Calculated properties

formula  symmetry  case  functional  remark  result
D023 Al3Zr(114) / 4 atomic planes of hcp Ru(0001) / D023 Al3Zr(114) junction  -  listed from the bottom up, matched at 2:18:2 surface cells, strained by up to 3%, close-packed rows parallel, the two leads aligned  DFT-r2SCAN  an idealized interface; a lower structure may exist  net charge per unit area of the bottom Al3Zr from Bader analysis 10.8 e/nm²; Q_Bader/A of the Ru -21.5 e/nm²; net Bader charge per area σ_Bader of the upper Al3Zr 10.8 e/nm²
CH2CH + O → CH2C + OH reaction with all species adsorbed on Ru(10-15)  -  -  harmonic transition-state theory on r²SCAN+rVV10//rev-vdW-DF2  the same calculation in rev-vdW-DF2 missed its lab check on barriers  200 °C forward rate constant per site at unit coverages, log10(k/s⁻¹) -2.4; 300 °C forward rate constant per site at unit coverages, log10(k/s⁻¹) 0.4; 400 °C forward rate constant per site at unit coverages, log10(k/s⁻¹) 2.3; log10 of the site-normalized backward rate constant in s⁻¹ at unit coverages, 300 °C -2.0
a-InGaZnO4 obtained at a quenching rate of 270 K ps⁻¹  -  O atom (bonded to 2 In and 1 Ga at 1.80 to 2.19 Å), defect-free, quenched sample 5  DFT-r2SCAN  such values missed their lab check; a learned potential made the glass  ¹⁷O quadrupolar coupling constant C_Q 4.10 MHz; quadrupole asymmetry parameter η 0.26
Si(110), with one H on each top Si atom  -  etch step (*Si)SiF3 + HF(g) + NH3(g) → *SiH + NH3(g) + SiF4(g) (HF breaking the last Si-Si back bond, with NH3 as the proton's relay; once the site has reacted with 2 HF), 1.25 nm² cell  HSE06-D3(BJ)//r²SCAN+rVV10  its k-points omit Γ, so the gap may be too wide; may include the relief of strain in an etched pit  calculated thin-slab band gap including surface states after the reaction step and removal of any gaseous product 2.55 eV; vacuum-aligned highest occupied level of the product slab, free of gaseous products -5.59 eV; bottom of the slab's unoccupied states relative to vacuum at the end of the step, with any evolved gas removed -3.03 eV
amorphous SiO2 with 4.1×10¹⁴ OH/cm²  -  reaction [C4H10O3P]* + Ru(PhEt)(Et-chd) → [C4H10O3P]Ru(PhEt)* + Et-chd (Ru(PhEt)(Et-chd) = (1-ethyl-1,4-cyclohexadiene)(ethylbenzene)ruthenium) at a full inhibitor layer of butylphosphonic acid (bound by BuPO3H2 + OH* → PC4H10O3* + H2O; 3.4 per nm²), 1.45 nm² cell  optB88-vdW//r²SCAN+rVV10  not checked against measurements; one patch of a glass that a learned potential made; the slab has a lower form  reaction energy to the fully separated products, referenced to the separated reactants 2.47 eV
α-Al2O3  R-3c  Br on O's site, net spin 1 μB at charge 0 and 0 μB at charge -1  DD-r²SCAN  one charge is never the lowest (negative U); such values missed their lab check  lattice relaxation energy in charge state 0, starting from the relaxed structure of charge state -1 2.01 eV; HR factor, q = 0, starting at the q = -1 geometry 34; effective phonon energy ħΩ in charge state 0, along the 0/-1 configuration coordinate 54 meV; lattice relaxation energy in charge state -1, starting from the relaxed structure of charge state 0 1.78 eV; HR factor, q = -1, starting at the q = 0 geometry 27; effective phonon energy ħΩ in charge state -1, along the 0/-1 configuration coordinate 58 meV
MgAl2O4 spinel  -  F-for-O substitution  DFT-r2SCAN  -  Bader charge on F for defect charge state q = +1 -0.95 e; Bader charge on F for defect charge state q = -1 -1.02 e
gaseous GaH2Br  -  name: bromodihydridogallium  ωB97M-V//ωB97X-D3(BJ)  -  positive-ion energy change on relaxing from the neutral's geometry -0.27 eV; anion energy change on optimisation from the neutral molecule's geometry -0.53 eV
RuH2(PF3)2 adsorbed on the (100) facet of RuAl with Al as the terminating layer  -  -  RPBE//rev-vdW-DF2  the same calculation in rev-vdW-DF2 missed its lab check; some starts fell apart, so it may be short-lived  formation energy (reference phases: Ru(s), HF(g), PH3(g), H2(g)) -5.26 eV
Lu2CoGa8  P4/mmm, #123  r2SCAN structure  r²SCAN + spin-orbit coupling + Boltzmann transport with a constant mean free path  the same calculation in r2SCAN missed its lab check; so anisotropic that a polycrystal's value can lie far from the mean  initial slope dρ_H/dB of the ordinary Hall resistivity for B ∥ a at 295 K (negative if electron-like) -2.27 ×10⁻¹⁰ m³/C; ordinary weak-field Hall coefficient at 295 K with the field along the c axis (negative for electron-like carriers) -3.38 ×10⁻¹⁰ m³/C; orientationally averaged weak-field ordinary Hall coefficient at 295 K -2.64 ×10⁻¹⁰ m³/C
amorphous In-Zn-O with In:Zn = 1:1  -  O atom (bonded to 2 In and 2 Zn; 2.84 Å from the defect) at an O vacancy holding one H (charge +1; as H on metal; the missing O was bonded to 1 In and 3 Zn; nearest metals Zn at 1.9 Å, In at 1.9 Å, Zn at 2.1 Å, Zn at 2.6 Å and Zn at 3.3 Å)  HSE06 on r²SCAN geometries  such values missed their lab check; a learned potential made the glass  ¹⁷O quadrupolar coupling constant C_Q -2.90 MHz
Ta  Im-3m  Ru on Ta's site  PBEsol + defect scattering theory  -  Δρ0/c in the dilute limit 1.75 μΩ cm per at.%
fluorinated m-HfO2(-111) with 18.3 F/nm²  -  ligand transfer F* + SiCl3(CH3) → Cl* + SiFCl2(CH3), which hands Cl to a top Hf atom (originally bonded to 5 F and 3 O), 1.31 nm² cell  transition-state theory on RPBE//r²SCAN+rVV10  r2SCAN+rVV10 missed its lab check on barriers; the products lie above the transition state; the starting site has a lower form; the surface is metastable, as it has a lower form  base-10 logarithm of the forward rate per unoccupied site in s⁻¹, from the gas at 1 Torr, 150 °C -23.6; base-10 logarithm of the forward rate per unoccupied site in s⁻¹, from the gas at 1 Torr, 250 °C -19.1; base-10 logarithm of the forward rate per unoccupied site in s⁻¹, from the gas at 1 Torr, 350 °C -16.0
gas-phase reaction SiMe3(OtBu) → SiMe3 + OtBu  -  -  PBE0-D3(BJ)  -  r(Si-O), leaving ligand, reactant geometry 1.648 Å; total WMBO to the leaving ligand 0.79; relaxed stretching force constant of the bond being broken 435 N/m; net charge on the dissociating ligand in the undissociated reactant from Bader analysis -0.83 e; unrelaxed electronic dissociation energy 481 kJ/mol
InP (space group F-43m) doped with 6.1×10²⁰ cm⁻³ Be occupying 3.12% of the In sublattice  -  periodic array of neutral dopants, at the undoped r2SCAN+rVV10 lattice, no spin-orbit coupling  TASK on r²SCAN geometries  not checked against measurements  E_VBM − EF of the pure host at equal hole concentration with a homogeneous compensating background charge 0.182 eV
B in place of one Mo atom 0.1 Å below the Mo/Si-terminated tetragonal MoSi2(110) surface  -  B relaxes off the site  rev-vdW-DF2  -  B z-coordinate relative to the top atoms of the clean slab (positive towards vacuum) -0.55 Å; deviation of the boron atom from the regular lattice position 0.92 Å; distance from the boron atom to its nearest silicon neighbor 2.12 Å; distance from the boron atom to its nearest molybdenum neighbor 2.33 Å; B Bader charge -1.06 e; maximum host-atom displacement Δr_max 0.23 Å
AlN(0001), with three F for every four top Al atoms  -  etch step *AlF + *N + HF(g) + H2O(g) → *AlF-F + *N-H + H2O(g) (HF splitting its H-F bond over AlF and N, with H2O as the proton's relay), at a site with one N that starts bonded to Al at 1.91, Al at 1.93, Al at 1.94 and Al at 1.95 Å, 1.00 nm² cell  HSE06-D3(BJ)//r²SCAN+rVV10  not checked against measurements; a better way to the gas may need less; other bonds change too; the polar slab has an unscreened field; the product isn't quite the equation's  E_des of the gaseous product 2.52 eV
HfZrO4  P2_1, #4  Mg-for-Hf substitution, an ordered alloy  DD-RSH-CAM  the carriers may be the host's own; a charge may not be stable  q_max (stable charge states) 2 e
D022 Al3Hf  -  averaged over orientations, single crystal with fully diffuse surfaces, D022 structure  r²SCAN + spin-orbit coupling + a Boltzmann size-effect model  not checked against measurements; its bulk resistivity comes from a calculation that missed its lab check  electrical resistivity at T = 295 K for a square cross-section interconnect line with 5 nm width 39.0 micro-ohm cm; electrical resistivity at T = 295 K for a square cross-section interconnect line with 10 nm width 24.2 micro-ohm cm; electrical resistivity at T = 295 K for a square cross-section interconnect line with 20 nm width 16.6 micro-ohm cm; electrical resistivity at T = 295 K for a square cross-section interconnect line with 50 nm width 12.2 micro-ohm cm
isolated Mo adatom on 1 ML pseudomorphic W/Mo(110)  -  -  r²SCAN+rVV10  the added element's arrangement is assumed  shortest distance to an W atom at the transition state of the lowest-barrier hop 2.38 Å; height h at the TS of the most favorable hop, above the top atom of the clean surface 1.88 Å; Bader charge at the saddle point of the lowest-barrier hop -0.01 e; absolute Hirshfeld spin moment of the adatom at the saddle point of the easiest hop 0.00 μ_B
gaseous VH3⁺  -  rearranged, cation of: vanadium trihydride  ωB97M-V//ωB97X-D3(BJ)  -  spin multiplicity of the ground state 4
amorphous In-Ga-Zn oxide (In:Ga:Zn = 3:1:2)  -  O atom (bonded to 3 In and 1 Zn at 2.09 to 2.29 Å), defect-free, quenched sample 2  HSE06 on r²SCAN geometries  such values missed their lab check; a learned potential made the glass  ¹⁷O quadrupolar coupling constant C_Q 4.31 MHz
an isolated pair of neutral Ti and Nb atoms  -  lowest electronic state found, classical scattering by the repulsive part of the potential, by centre-of-mass energy  scalar-relativistic PBE0  not checked against measurements  diffusion cross section at 100 eV 3.73 Å²; diffusion cross section at 300 eV 2.39 Å²; diffusion cross section at 1000 eV 1.32 Å²; diffusion cross section at 3000 eV 0.656 Å²
amorphous Ga-Zn-O with Ga:Zn = 2:1  -  O atom (neighbours Ga at 1.79 Å (which has 4 O), Ga at 1.82 Å (5 O); 3.53 Å from the defect) at an O vacancy holding one H (charge -1; as H on metal; the missing O was bonded to 2 Ga and 2 Zn; nearest metals Ga at 1.1 Å, Ga at 1.7 Å, Zn at 2.5 Å, Ga at 3.2 Å and Zn at 3.4 Å)  r²SCAN ΔSCF  not checked against measurements; a learned potential made the glass; metals trap two of the electrons, and in HSE06 such forms are almost never as stable as charge +1; includes a lasting rearrangement of the glass; without the cell's charged background, about 0.2 eV higher per unit of positive charge  XPS chemical shift ΔEb of the O 1s level relative to its mean in the defect-free film -1.00 eV
near-interfacial V_O in an amorphous Al2O3/InGaZnO4 bilayer, both layers amorphous  -  0.6 Å into the amorphous Al2O3 from interface 1, at a site bonded to 3 Al  DFT-HSE06  one site in one model; shallow levels aren't counted; a lower structure may be missing  Fermi-level-independent charge state in the band gap of amorphous InGaZnO4 2 e
beta-Si3N4  P6_3/m, #176  P-for-Si substitution  r²SCAN with HSE06 band edges  the host's gap may be too narrow; this method missed its lab check  (1−/1+) defect level above the top of the valence band 4.05 eV; (1−/1+) defect level below the bottom of the conduction band 1.71 eV
gas-phase dissociative ionization e⁻ + Ir(hfac)(C2H4)2 → Ir(C2H4)2 + hfac⁺ (rearranged) + 2 e⁻  -  hfac: hexafluoroacetylacetonato  B2GP-PLYP-D3(BJ)//ωB97X-D3(BJ)  not checked against measurements  thermochemical threshold at 0 K 14.36 eV
the gas-phase oxygen transfer MoOCl4 + CO → MoCl4 + CO2  -  -  PBE0-D3(BJ)//ωB97X-D3(BJ)  the same calculation in ωB97M-V missed its lab check on activation energies; a far lower saddle may exist  Δ‡H at 298 K (triplet PES, referenced to separated reactants) 204.9 kJ/mol
interstitial O segregated to the NiAl(110)/WC-structured TaN(0001) interface with Ta termination of the TaN  -  one solute atom per 1.51 nm², matched at 13:20 surface cells, rotated by 16.1°, TaN strained by 1.5% and -0.6%  DFT-PBEsol  not checked against measurements; an idealized interface, with no sites tried inside the TaN  segregation energy of the most favorable segregation site, with respect to an interstitial site in bulk NiAl (negative for binding) -2.49 eV
amorphous W39Si23N38 with an W vacancy  -  mean over sites  PBEsol on r²SCAN geometries  not checked against measurements; a learned potential made the glass; sites were chosen for an easy hop of the host's atom  vacancy migration energy by exchange with an adjacent W atom 1.43 eV
centrosymmetric orthorhombic (Pbcn) Hf0.5Zr0.5O2 with Te dopants on 6.25% of the metal sites  -  stress-free, one quasi-random Hf15Zr15Te2O64 cell  r²SCAN+rVV10  -  average AIM (Bader) charge of Te 2.50 e; average AIM (Bader) charge of Hf 2.74 e; average AIM (Bader) charge of Zr 2.70 e; average AIM (Bader) charge of O -1.35 e
WC  P-6m2, #187  Cu diffusion via vacancies, on W's site, paired with a vacancy of W  HSE06 on r²SCAN geometries  not checked against measurements; a hybrid on so coarse a k-mesh is unreliable in a metal; activation energies built on it missed their lab check  barrier to migration parallel to the (001) plane 3.41 eV